First-principles data

Compound & Symmetry & Functional & Net moment [μB/atom] \\
\hline
Zr6RhTe2 & P-62m & DFT (r2SCAN) & 0.00 \\
Mg5Se4S & Immm & DFT (r2SCAN) & 0.00 \\
Fe8Al3 & R-3m & DFT (r2SCAN) & 1.77 \\
Li2PtGa & F-43m & DFT (r2SCAN) & 0.00 \\
Au$_3$K$_2$CsSb$_2$ & R$\bar{3}$m & r2SCAN+rVV10 & 0.00 \\
TlHf$_3$C$_2$ & P6$_3$/mmc & DFT (r2SCAN) & 0.00 \\
NiLaSb & F$\bar{4}$3m & DFT (r2SCAN) & 0.00 \\
Al$_2$GeTe & I$\bar{4}$2d & DFT (r2SCAN) & 0.00 \\